DFT results

When the gas-phase dissociative ionization e⁻ + Ge(NH2)3 → Ge(NH2)2⁺ + NH2 + 2 e⁻ is calculated with PBE0-D3(BJ)//ωB97X-D3(BJ) (remark: not checked against measurements), the thermochemical threshold energy at 0 K is 10.04 eV. When antipolar o-HfO2 (Pbca) containing 6.25% La and 6.25% Gd on a cation basis plus compensating V_O on 3.12% of the O sublattice (no applied stress, one SQS realization with cell contents Hf28La2Gd2O62) is calculated with DFT-PBEsol (remark: not checked against measurements), the shortest edge of the pseudocubic cell is 5.103 Å, the middle edge of the pseudocubic cell is 5.116 Å and the longest edge of the pseudocubic cell is 5.232 Å. When an inhibitor layer of hexanethiol (bound by HexSH → C6H13* + S* + ½ H2) on bare Mo(110) (1.54 nm² cell, 0.7 molecules per nm²) is calculated with r2SCAN+rVV10 (remark: the first product reacted further; this form may be reached only by further steps), the fraction of the surface covered by the molecules' van der Waals spheres is 0.32, the diameter of the widest opening is 8.1 Å and the mean height of the molecules' top atoms above the surface is 5.0 Å. We ran DFT-r2SCAN on a H–vacancy defect pair (H_i–V_Ga) in monoclinic gallia (defect charge -2, 4-fold, 4-fold and 4-fold Ga sites with respective Ga–O distances of 1.84–1.87, 1.84–1.87 and 1.84–1.87 Å) (remark: such values missed their lab check, which had only other elements) and found that its initial-state Ga 2p binding-energy shift from the perfect crystal (one atom 1.0 Å from the defect's centre) is -0.75 eV, its initial-state Ga 2p binding-energy shift from the perfect crystal (one atom 2.3 Å from the defect's centre) is -1.11 eV and its initial-state Ga 2p binding-energy shift from the perfect crystal (one atom 5.6 Å from the defect's centre) is -0.36 eV. We ran CCSD(T)//PBE0-D3(BJ) on the gas-phase reaction SiH2(NMe2)2 → SiH3(NMe2) + MeN=CH2 (remark: not checked against measurements) and found that its reaction enthalpy at 298 K is 157.6 kJ/mol. We ran DFT-PBEsol on the (310) twin interface in NiSi (MnP type) (remark: not checked against measurements) and found that its work of separation is 3.69 J/m². We ran PBEsol ΔSCF on HSE06 geometries on a Si atom (bonded to 2 O at 1.58 to 1.59 Å, 1 H at 1.67 Å and 1 Si at 2.34 Å; bonded to the added H; 1.1 Å into the Si from the interface) at a regular Si-Si bond with added H (charge +1; 1.9 Å into the Si from the interface) in a stack of structural model 2 of SiO2 on (001)-oriented Si (remark: atoms' shifts narrowly missed their lab check; one small model of the interface; the frozen core made Si's shifts 12% too large in test molecules) and found that its core-level Si 2p binding-energy shift (relative to the mean line inside the Si without the defect) is 2.43 eV, its initial-state part of the Si 2p shift (relative to the mean line inside the Si without the defect) is 1.92 eV and its final-state (screening) part of the Si 2p shift (relative to the mean line inside the Si without the defect) is 0.51 eV. When substitutional Na on the Al site (Na_Al) in aluminum nitride (AlN) (ground-state configuration in each charge state) is calculated with DFT-HSE06 (remark: not checked against measurements), the change in formation energy at a hydrostatic volume change of -1.5% (charge 0) is 194 meV, the change in formation energy at a hydrostatic volume change of +1.5% (charge 0) is -195 meV, the change in formation energy at -2% biaxial strain in the (001) plane (charge 0) is 341 meV, the change in formation energy at +2% biaxial strain in the (001) plane (charge 0) is -425 meV, the change in formation energy at -1% strain under uniaxial stress along [100] in the most favourable orientation (charge 0) is 62 meV and the change in formation energy at +1% strain under uniaxial stress along [100] in the most favourable orientation (charge 0) is -75 meV. When BHF adsorbed on the Rh(111) surface is calculated with rev-vdW-DF2 (remark: some starts fell apart, so it may be short-lived), the shortest bond from adsorbate B to surface Rh is 2.01 Å, the B-H bond length within the adsorbate is 1.21 Å and the B-F bond length within the adsorbate is 1.34 Å. When substitutional B on the Ga site (B_Ga) in gallium(III) phosphide (GaP) (1 × 10²⁰ neutral defects per cubic centimeter) is calculated with r2SCAN + T-matrix and Boltzmann transport (remark: this method missed its lab check), the lattice thermal conductivity at 300 K (with only the defect's mass change) is 70.6 W/(m K) and the lattice thermal conductivity at 300 K (with only the defect's force-constant change) is 75.4 W/(m K). We ran scalar-relativistic MP2 on an isolated neutral Ni–Te atom pair (lowest electronic state found, classical scattering, repulsive part of the potential, vs. center-of-mass energy) (remark: not checked against measurements; less sure, as one determinant describes the pair poorly; far from CCSD(T), as second order isn't enough) and found that its momentum-transfer cross section (at 100 eV) is 4.27 Å². When wurtzite Ga0.75Sc0.25N with Gd on 2.08% of the cation sites (stress-free, one quasi-random Ga35Sc12GdN48 cell, single domain) is calculated with r2SCAN+rVV10 (remark: this method missed its lab check), the piezoelectric constant d33 is 9.7 pm/V, the piezoelectric constant d31 is -3.9 pm/V, the piezoelectric constant d15 is -3.8 pm/V and the piezoelectric constant d33,f of a clamped film (along c) is 6.09 pm/V. When Fe on Al's site in α-Al2O3 (R-3c) (charge 0, spin 5/2, about C3 symmetry, nucleus: Al with 6 O at 1.85 to 1.97 Å, 3.56 Å from the atom with the most spin, mean of 3 alike) is calculated with DFT-HSE06 (remark: the isotropic part lacks core polarization), the principal ²⁷Al hyperfine value (smallest in size) is 0.25 MHz, the principal ²⁷Al hyperfine value (middle in size) is 0.41 MHz and the principal ²⁷Al hyperfine value (largest in size) is 1.79 MHz. When a Mo atom (bonded to 6 F, and to O of the surface) of intact adsorbed MoF6 on bare amorphous InGaZnO4 substrate (coverage = 0.86/nm2) is calculated with r2SCAN+rVV10 (remark: one small patch, and a learned potential made the glass; partly dissociated, with a bond stretched by over 18%; a bond of the surface opens), the shortest bond length Mo-F is 1.82 Å, the longest bond length Mo-F is 2.29 Å, the bond length Mo-O (to the surface) is 1.77 Å and the height above the adsorbate-free surface's top heavy atom is 1.1 Å. When the reaction GeH3CH3(g) → GeH2CH3* + H* (dissociative adsorption) at the two atoms of one dimer (bare Si and bare Si) on Cl/Si(001)-(2×1), Cl-covered everywhere but the reaction site (2.36 nm² surface cell) is calculated with transition-state theory on r2SCAN+rVV10 (remark: this method missed its lab check on barriers), the log10 of the rate constant of crossing the barrier in s⁻¹ (from the adsorbed state, 1000 °C) is 11.7. When the reaction O-H* + MoCl5 → O-MoCl4* + HCl at a full inhibitor layer of aniline (bound by aniline + OH* → C6H6N* + H2O; 4.2 per nm²), less one molecule per cell, on amorphous HfO2 with 6.7 OH per nm² (1.19 nm² cell) is calculated with HSE06-D3(BJ)//r2SCAN+rVV10 (remark: not checked against measurements; one patch of a glass that a learned potential made), the transition-state energy (relative to the separated reactants) is -1.25 eV, the activation barrier (from the adsorbed state) is 0.73 eV and the shift of the transition-state energy by the inhibitor (inhibited less uninhibited surface, each at its best site) is 1.11 eV. When O_i point defect near the interface of a-SiO2 on a-InGaZnO4 (depth 6.2 Å in a-InGaZnO4 from interface 2, coordination: 1 In + 1 O + 1 Zn (q = +2), 2 Ga + 1 In + 1 Zn (q = -2)) is calculated with DFT-r2SCAN (remark: one site in one model; the defect moves or rebonds away from this site; the same calculation in HSE06 missed its lab check), the effective correlation energy U (charge 0) is 1.01 eV. We ran HSE06 on r2SCAN geometries on an O atom (neighbours Ga at 1.87 Å (which has 4 O), Ga at 1.95 Å (5 O), In at 2.25 Å (5 O); H at 2.21 Å; 2.21 Å from the defect) at interstitial H (charge 0; as H on metal; nearest metals Zn at 1.9 Å, In at 2.2 Å, Ga at 2.2 Å, Ga at 3.1 Å and Ga at 3.3 Å) in In-Ga-Zn oxide (amorphous, 1:3:2 metal atomic ratio) (remark: a learned potential made the glass; the structure isn't a minimum in HSE06; this form is never the stable one in HSE06) and found that its isotropic ¹⁷O hyperfine coupling is -41.1 MHz, its principal ¹⁷O hyperfine value (smallest in size) is -18.8 MHz, its principal ¹⁷O hyperfine value (middle in size) is -18.9 MHz and its principal ¹⁷O hyperfine value (largest in size) is -85.6 MHz. When gaseous SiMe2(OH)2 (name: dihydroxydimethylsilane) is calculated with r2SCAN-D4//ωB97X-D3(BJ) (remark: not checked against measurements), the vertical ionization energy is 9.99 eV and the adiabatic ionization energy is 9.26 eV. We ran DFT-HSE06 on an O vacancy holding one H in amorphous Ga-Zn oxide (Ga:Zn = 5:1) (mean over sites) (remark: a learned potential made the glass; not checked against measurements; the RPA puts such levels lower in energy) and found that its transition level below conduction band (+1/-1) is -0.09 eV and its transition level below conduction band (+1/-1, after any downhill hop at each charge) is -0.18 eV. When the dipolar dissociation (DD) channel e⁻ + SiF2Cl2 → Cl⁻ + [SiF2Cl]⁺ + e⁻ (gas phase) is calculated with r2SCAN-D4//ωB97X-D3(BJ) (remark: not checked against measurements), the thermochemical threshold energy at 0 K is 9.93 eV. We ran RPBE//rev-vdW-DF2 on the reaction Ru(Me-amd)2(CO)2(g) → Ru(s) + 2 CH3NC(CH3)NCH2(g) + 2 CO(g) + H2(g) (Me-amd: N,N'-dimethylacetamidinate) (remark: this method missed its lab check, putting depositions too far uphill) and found that its electronic reaction energy is 3.76 eV, its reaction free energy with each gas at 1 bar (200 °C) is 0.52 eV, its reaction free energy with each gas at 1 bar (300 °C) is -0.05 eV and its reaction free energy with each gas at 1 bar (400 °C) is -0.63 eV. When Al0.67Sc0.33N (wurtzite), Ge content 6.25% of cation sites, compensating cation vacancies 2.08% of cation sites (zero stress, one Al28Sc16Ge3N48 SQS supercell, best unconstrained minimum-energy path found for switching 48 f.u.) is calculated with r2SCAN+rVV10 (remark: not checked against measurements), the switching barrier is 64.6 meV per formula unit. When Pca2₁ Hf0.5Zr0.5O2 with 12.5% Ce on the cation sites ((001) epitaxial film, 0% biaxial strain, alloy modeled by one Hf14Zr14Ce4O64 SQS) is calculated with HSE06 on r2SCAN+rVV10 geometries (remark: not checked against measurements), the calculated band gap (counting any defect levels) is 3.88 eV.